At the HISS level, an interstitial O2 molecule in amorphous In-Ga-Zn oxide (In:Ga:Zn = 2:1:1) (at a site beside a void where it rests at charge 0 as a triplet O2 molecule, with O bonded to no metal, and O bonded to Zn at 2.49 Å) (remark: a learned potential made the glass; not checked against measurements, and a related check on crystals missed; one site in one model; includes a lasting rearrangement of the glass) shows an effective correlation energy U of 0.32 eV.

According to HISS, N on O's site in amorphous In-Ga-Zn oxide (In:Ga:Zn = 2:1:3) (at an O site originally bonded to In at 2.10 Å, In at 2.10 Å, Zn at 2.17 Å, In at 2.26 Å) (remark: a learned potential made the glass; not checked against measurements, and a related check on crystals missed; a single hole may be bound too weakly; one site in one model) has an effective correlation energy U of 0.26 eV.

According to r2SCAN, O vacancy in the vicinity of the a-SiO₂/a-Hf₀.₅Zr₀.₅O₂ interface (distance to interface 1 = 2.7 Å, in a-Hf₀.₅Zr₀.₅O₂, nearest neighbors 2 × Hf, 1 × Zr) (remark: one site in one model; includes a wider rearrangement of the stack; not converged with the cell's size; a lower structure may be missing; the same calculation in HSE06 missed its lab check) has an effective correlation energy U (charge +1) of -0.27 eV.

According to TASK, O vacancy in the vicinity of the a-In₃GaZn₂O₈/a-Al₂O₃ interface (distance to interface 1 = 2.3 Å, in a-In₃GaZn₂O₈, nearest neighbors 2 × Ga, 1 × Zn) (remark: one site in one model; includes a wider rearrangement of the stack; not converged with the cell's size; a lower structure may be missing; the same calculation in HSE06 missed its lab check) has an effective correlation energy U (charge +1) of -1.62 eV.